| Crystal | Case | Functional | Remark | Result |
|---|---|---|---|---|
| clean Si(001)-2×1, strained by −3.0% in its plane | neutral Te atom on Si's site, 2.22 nm² cell | RPBE//r²SCAN+rVV10 | r2SCAN+rVV10 missed its lab check; may include the trapping of the dopant's carrier | E_seg, 9th → 2nd layer (negative if favorable) -1.24 eV; ΔE_seg (L9 → L3, trough site between dimer rows), <0 favourable -0.57 eV; fourth-layer segregation energy between the dimer rows, referenced to the ninth layer, negative if favourable -0.47 eV; energy change on moving the atom from the ninth to the sixth layer -0.16 eV |
| clean Ge(001)-2×1 with −3.0% in-plane biaxial strain | neutral Te atom on Ge's site, surface supercell of 1.20 nm² | r²SCAN+rVV10 | this method missed its lab check; may include the trapping of the dopant's carrier | E_seg, 9th → 2nd layer (negative if favorable) -2.07 eV; E_seg(9→3), site below a dimer row, negative = favourable -1.47 eV; fourth-layer segregation energy between the dimer rows, referenced to the ninth layer, negative if favourable -0.91 eV; energy change on moving the atom from the ninth to the sixth layer -0.39 eV |